{"compound": "an As dangling bond (backed by one Al, one Ga and one In) near the interface of Al2O3 on As-terminated In0.5Ga0.5As(001)", "system": "1.0 Å into the In0.5Ga0.5As from interface 2, the lower As-terminated (001) face of In0.5Ga0.5As against Al2O3, total charge 0, reaction: As• + H2 → As-H + H", "method": "r2SCAN", "remark": "one path at one site in one model; the released atom ends up bonded, not free; the end is hardly a minimum; not checked against measurements", "reverse barrier [eV]": 0.02, "reaction energy (final less initial state) [eV]": 0.75}
{"compound": "O vacancy near the amorphous HfO₂/amorphous In₃GaZn₂O₈ interface", "system": "0.5 Å into the amorphous In3GaZn2O8 from interface 2, total charge 0, reaction: the O vacancy + H2 → 2 H on its cations", "method": "r2SCAN", "remark": "one path at one site in one model; may include a change elsewhere in the stack; a lower spin state wasn't relaxed; not checked against measurements", "reverse barrier [eV]": 1.08}
{"compound": "fluorinated rutile GeO2(110), with 5.6 terminal F and 5.6 bridging F per nm²", "system": "etch step *GeF2 + HF(g) → *GeF2-F + H (on 1 O) (HF splitting its H-F bond), at a site with one Ge that starts bonded to O at 1.84, O at 1.84, O at 1.86, O at 1.86, F at 1.92 and F at 1.92 Å, 1.07 nm² cell", "method": "RPBE//r2SCAN+rVV10", "remark": "not checked against measurements; other bonds change too; sensitive to the slab's thickness; the product isn't quite the equation's", "reverse barrier [eV]": 0.35}
{"compound": "Si(001)/SiO₂ system", "system": "Si dangling bond (backed by three Si, a model of the Pb1 centre) near the interface, 0.6 Å into the Si from interface 2, total charge 0, reaction: Si-H + HF → Si-F + H2", "method": "HSE06", "remark": "one path at one site in one model; the products have a lower arrangement; not checked against measurements", "reverse barrier [eV]": 1.96, "reaction energy (final less initial state) [eV]": -0.34}
{"compound": "Ga dangling bond (two As and one O neighbours) near the interface of Al₂O₃ on Ga-terminated GaAs(001)", "system": "0.8 Å into the GaAs from interface 1, the upper cation-terminated (001) face of GaAs against Al2O3, total charge 0, reaction: Ga-H + HF → Ga-F + H2", "method": "RPBE", "remark": "one path at one site in one model; the products have a lower arrangement; not checked against measurements", "reverse barrier [eV]": 1.25}
{"compound": "dangling bond on a Si atom with two Si-Ge bonds and one Si-O bond near the interface of a HfO₂/SiO₂ gate stack on Si₀.₇₅Ge₀.₂₅(001) pseudomorphically strained to Si", "system": "0.4 Å into the Si0.75Ge0.25 from interface 4, the lower (001) face of Si0.75Ge0.25 against SiO2, total charge 0, reaction: Si-H + H′2 → Si-H′ + HH′", "method": "HISS", "remark": "one path at one site in one model; the same calculation in HSE06 missed its lab check", "reverse barrier [eV]": 2.50}
{"compound": "unsaturated bond on a Ga atom bonded to three N atoms, close to the interface of SiO₂ on the polar faces of GaN", "system": "0.7 Å into the GaN from interface 1, the Ga face, (0001), of GaN against SiO2, total charge 0, reaction: Ga-H + HF → Ga-F + H2", "method": "HISS", "remark": "one path at one site in one model; the H2 is bound to the site; an end point may not be fully relaxed; more than one step, with one saddle converged; the path dips below its end; not checked against measurements", "reverse barrier [eV]": 0.98}
{"compound": "Si(001)/Si₄O₅N₂ system", "system": "Si dangling bond (backed by three Si, a centre of the Pb family) near the interface, 0.9 Å into the Si from interface 1, total charge +1, reaction: among the atoms of Si-H + H in a bond of the channel, a step that breaks Si-H and Si-H and forms Si-Si and H-H", "method": "HISS", "remark": "one path at one site in one model; a more direct path may be much lower; the H2 is bound to the site; the end differs between HSE06 and r2SCAN; the same calculation in HSE06 missed its lab check", "reverse barrier [eV]": 0.26}
{"compound": "otherwise H-covered Si(001)-(2×1) with SB steps (nonrebonded)", "system": "reaction CH3* + H* → CH4(g) (recombinative desorption) at two neighbouring atoms of a step's edge (Si-CH3 and Si-H), surface cell area 4.73 nm²", "method": "HSE06-D3(BJ)//r2SCAN+rVV10", "remark": "r2SCAN+rVV10 missed its lab check on barriers; a spin crossing wasn't calculated; a state with two lone dangling bonds may have a lower, spin-polarized form; its electronic state is in doubt", "reverse barrier (from the adsorbed products) [eV]": 1.18}
{"compound": "hydroxylated α-quartz SiO₂(0001) (9.7 geminal silanols/nm²)", "system": "etch step (*O)Si(OH)3 + H2O(g) + NH3(g) → *OH + NH3(g) + Si(OH)4(g) (H2O breaking the last Si-O back bond, with NH3 as the proton's relay; once the site has reacted with 1 H2O), 1.44 nm² supercell", "method": "HSE06-D3(BJ)//r2SCAN+rVV10 with a CCSD(T) cluster correction", "remark": "r2SCAN+rVV10 missed its lab check on barriers; other bonds change too", "reverse barrier (from the adsorbed products) [eV]": 0.37, "overall barrier (largest rise from any state to a later one, desorption included) [eV]": 1.97}
{"compound": "hydrogen-passivated silicon (110) surface outside the reaction site", "system": "reaction Ge2H6(g) → GeH3* + GeH3* (dissociative adsorption) at two bonded surface atoms (bare Ge and bare Ge), surface cell area 1.25 nm²", "method": "HSE06-D3(BJ)//r2SCAN+rVV10 with a ωB97M-V cluster correction", "remark": "r2SCAN+rVV10 missed its lab check on barriers; other bonds change too; the product isn't quite the equation's", "reverse barrier [eV]": 1.10}
{"compound": "GaAs(110), with one OH on each top Ga and one H on each top As", "system": "etch step *Ga + *AsH2 + HCl(g) → *Ga-Cl + AsH3(g) (HCl turning AsH2 into AsH3; once the site has reacted with 1 HCl), surface unit cell of 1.35 nm²", "method": "HSE06-D3(BJ)//r2SCAN+rVV10", "remark": "not checked against measurements; a barrierless path may exist; a higher saddle may lie on the way; a lower path may exist; a surface atom is also pulled from its site; the saddle covers only a later part of the step; the saddle covers only part of the step; the surface is metastable, as it has a lower form", "reverse barrier (from the adsorbed products) [eV]": 0.09}